I4/mmm MoSi2(001) on I4/mmm Rb2HgO2(001) | r²SCAN+rVV10 | minimum atom–atom distance between film and substrate 3.40 Å | dipole-induced potential shift at the interface 1.66 eV
a-HfSiO4 with a crystalline Al overlayer, interfacial oxygen 4.5 nm⁻² | DFT (r2SCAN) (remark: a learned potential made the glass; this method failed its lab check) | eWF 3.814 eV
ZnAl2S4(110) [Fd-3m] with a Cu2O(110) [Pn-3m] overlayer | r²SCAN+rVV10 with HSE06 band edges | valence band step from ZnAl2S4 to Cu2O 1.27 eV | conduction band step from ZnAl2S4 to Cu2O -0.19 eV
ML α-In2Se3 (tetrahedral In down) on a VN(100) electrode | r²SCAN+rVV10 with HSE06 band edges (remark: this method failed a lab check: a barrier's change between two contacts, against spectra) | n-type barrier height 0.047 eV | p-type barrier height 1.49 eV
WSe2(0001) [P63/mmc] on top of KMgH3(100) [Pm-3m] | r²SCAN+rVV10 | separation work 0.21 J/m² | minimum atom–atom distance between film and substrate 3.24 Å | dipole-induced potential shift at the interface 0.56 eV
TiAlN2(110) [P4/mmm] [rock salt (100)] on top of Y3Ge4(001) [Cmcm] | r²SCAN+rVV10 | separation work 1.07 J/m² | minimum atom–atom distance between film and substrate 2.51 Å | contact potential -2.01 eV
InxGa1−xP (x = 0.25)/AlAs1−xPx (x = 0.25) heterojunction (substrate: In0.0625Ga0.9375As(001)) | HSE06+SOC | conduction band step from In0.25Ga0.75P to AlAs0.75P0.25 -0.214 eV | valence band step from AlAs0.75P0.25 to In0.25Ga0.75P 0.273 eV | theoretical E_g(In0.25Ga0.75P) 1.838 eV | theoretical E_g(AlAs0.75P0.25) 1.897 eV
F-43m AlSb(100) on F-43m CdSe(100), fit 3 | r²SCAN+rVV10 | valence band step from CdSe to AlSb 0.81 eV
CdSnP2(100) [I-42d] with a MgGeP2(001) [I-42d] overlayer | r²SCAN+rVV10 with dielectric-dependent hybrid r²SCAN band edges (remark: not checked against measurements) | valence band step from CdSnP2 to MgGeP2 -0.38 eV | conduction band step from CdSnP2 to MgGeP2 0.60 eV
Lu2WO6(001) [P2/c] on top of ZrS3(001) [P21/m] | r²SCAN+rVV10 | separation work 0.38 J/m² | minimum atom–atom distance between film and substrate 2.81 Å | dipole-induced potential shift at the interface 0.41 eV
P63/mmc MnBi(10-10) on P21/c As2Se3(010) | r²SCAN+rVV10 with HSE06 band edges (remark: this method failed a lab check: a barrier's change between two metals on one substrate) | n-type barrier height 1.34 eV | p-type barrier height 0.63 eV
SrBr2(001) [P4/n] with a ZnP2(001) [P43212] overlayer | r²SCAN+rVV10 with HSE06 band edges | valence band step from SrBr2 to ZnP2 2.16 eV | conduction band step from SrBr2 to ZnP2 -1.22 eV
ML MoSSe (S side down) on a Mo(110) electrode | r²SCAN+rVV10 | unrelaxed work of adhesion 1.992 J/m² | interlayer distance 2.21 Å | contact work function 4.675 eV | ΔE_vac on adding the sheet -0.425 eV
Cmcm InVO4(010) on R-3m KLaO2(0001) | r²SCAN+rVV10 with HSE06 band edges | valence band step from KLaO2 to InVO4 -3.69 eV | conduction band step from KLaO2 to InVO4 -4.18 eV
Sb(01-15) [R-3m] on top of La2Si2O7(100) [P21/c] | r²SCAN+rVV10 | minimum atom–atom distance between film and substrate 3.21 Å | dipole-induced potential shift at the interface 0.52 eV
YSi2(10-11) [P6/mmm] on top of CaP(10-10) [P-62m] | r²SCAN+rVV10 (remark: this method failed a lab check: work of separation) | separation work 1.32 J/m²